Simulation summary

Q: What does r²SCAN give for Ba3Fe2PbO9 (P-3m1) (remark: not the ground state)?
A: The average DOS within approximately ±0.4 eV of the Fermi level is 0.114 states/eV per atom and the largest on-site spin moment is 3.377 μ_B.

Q: What does LDA give for Sn7Pb2Si5 (R3m)?
A: The average DOS within approximately ±0.4 eV of the Fermi level is 0.176 states/eV per atom.